Calculated properties

## gas-phase dissociation IrCp(CO)(N2)⁺ → Ir(CO)(N2) + Cp⁺
ωB97M-V//ωB97X-D3(BJ) results
remark: not checked against measurements
dissociation energy at 0 K: 4.76 eV

## dissociation of gaseous Sn(OH)₃⁻ into Sn(OH)₂ and OH⁻
ωB97M-V//ωB97X-D3(BJ) results
remark: not checked against measurements
dissociation energy at 0 K: 3.06 eV

## reaction GeCl(OH)₂⁺(g) → Ge(OH)₂(g) + Cl⁺(g)
ωB97M-V//ωB97X-D3(BJ) results
remark: not checked against measurements
dissociation energy at 0 K: 6.79 eV

## gas-phase dissociation InMe2(NHMe)⁺ → InMe(NHMe)⁺ + CH3
ωB97M-V//ωB97X-D3(BJ) results
remark: not checked against measurements
dissociation energy at 0 K: 1.52 eV

## the gas-phase dissociation AuCl(PF3)⁻ → Au(PF3)⁻ + Cl
ωB97M-V//ωB97X-D3(BJ) results
remark: not checked against measurements
dissociation energy at 0 K: 3.60 eV

## the gas-phase dissociation AlHI⁻ → AlH⁻ + I
ωB97M-V//ωB97X-D3(BJ) results
remark: not checked against measurements
dissociation energy at 0 K: 3.88 eV

## the gas-phase dissociation GaF3(OMe2)⁻ (in loosely held pieces) → GaF2(OMe2) + F⁻
ωB97M-V//ωB97X-D3(BJ) results
remark: not checked against measurements
dissociation energy at 0 K: 3.06 eV

## reaction AlH₂(NH₂)⁺(g) → AlH(NH₂)(g) + H⁺(g)
ωB97M-V//ωB97X-D3(BJ) results
remark: not checked against measurements
dissociation energy at 0 K: 7.69 eV

## unimolecular decomposition of the free InHFCl cation to F + InHCl⁺
ωB97M-V//ωB97X-D3(BJ) results
remark: not checked against measurements
dissociation energy at 0 K: 1.19 eV

## gas-phase dissociation Nb(NtBu)H2⁺ (rearranged) → NbH2⁺ (rearranged) + NtBu
ωB97M-V//ωB97X-D3(BJ) results
remark: not checked against measurements; unsure, as CCSD(T) disagrees; a ground state's spin is unsure
dissociation energy at 0 K: 5.68 eV

## the gas-phase dissociation GaMe2(CH2SiMe3)⁺ → GaMe2 + CH2SiMe3⁺ (rearranged)
ωB97M-V//ωB97X-D3(BJ) results
remark: not checked against measurements
dissociation energy at 0 K: 1.51 eV

## gas-phase dissociation MoCl4(NEtMe)⁻ → MoCl3(NEtMe)⁻ + Cl
ωB97M-V//ωB97X-D3(BJ) results
remark: not checked against measurements; far from the other functionals
dissociation energy at 0 K: 3.66 eV

## gas-phase dissociation SiMeBr3⁻ → SiMeBr2⁻ + Br
ωB97M-V//ωB97X-D3(BJ) results
remark: not checked against measurements
dissociation energy at 0 K: 2.19 eV

## loss of F⁻ from gaseous CrF₂⁻ to give CrF
ωB97M-V//ωB97X-D3(BJ) results
remark: not checked against measurements
dissociation energy at 0 K: 3.33 eV

## unimolecular decomposition of the free TiBr₃ cation to Br + TiBr₂⁺
ωB97M-V//ωB97X-D3(BJ) results
remark: not checked against measurements; unsure, as CCSD(T) disagrees
dissociation energy at 0 K: 2.71 eV

## the gas-phase dissociation HfCp(OH)⁺ → Hf(OH)⁺ + Cp
ωB97M-V//ωB97X-D3(BJ) results
remark: not checked against measurements; spin-contaminated
dissociation energy at 0 K: 4.63 eV

## gas-phase unimolecular decomposition of the TiCl₃(NCO) cation to the TiCl₃ cation and neutral NCO
ωB97M-V//ωB97X-D3(BJ) results
remark: not checked against measurements
dissociation energy at 0 K: 2.00 eV

## gas-phase dissociation AlMe2(GeH3)⁻ → AlMe(GeH3) + CH3⁻
ωB97M-V//ωB97X-D3(BJ) results
remark: not checked against measurements
dissociation energy at 0 K: 3.90 eV

## gas-phase dissociation Si(OMe)3(OCH2CF3)⁺ → Si(OMe)2(OCH2CF3) + OCH3⁺ (rearranged)
ωB97M-V//ωB97X-D3(BJ) results
remark: not checked against measurements
dissociation energy at 0 K: 2.80 eV

## reaction NiOCl⁺(g, rearranged) → NiO(g) + Cl⁺(g)
ωB97M-V//ωB97X-D3(BJ) results
remark: not checked against measurements; unsure, as CCSD(T) disagrees; spin-contaminated; lacks the spin-orbit correction
dissociation energy at 0 K: 6.18 eV

## the gas-phase dissociation 1,4-C6H4(NH2)2⁺ → C6H7N2⁺ (SMILES [NH]c1ccc(N)cc1) + H, parent molecule: 1,4-diaminobenzene
ωB97M-V//ωB97X-D3(BJ) results
remark: not checked against measurements
dissociation energy at 0 K: 3.69 eV

## gas-phase dissociation WEtCl5⁻ → WCl5⁻ + C2H5
ωB97M-V//ωB97X-D3(BJ) results
remark: not checked against measurements; far from the other functionals
dissociation energy at 0 K: 1.19 eV

## gas-phase dissociation FeCpEt(CO)⁻ (rearranged) → FeCpEt⁻ + CO
ωB97M-V//ωB97X-D3(BJ) results
remark: not checked against measurements; far from the other functionals; the double hybrid and the other functionals disagree
dissociation energy at 0 K: 0.90 eV

## the gas-phase dissociation CoOBr⁻ → CoBr⁻ + O
ωB97M-V//ωB97X-D3(BJ) results
remark: not checked against measurements; unsure, as CCSD(T) disagrees; a ground state's spin is unsure
dissociation energy at 0 K: 5.40 eV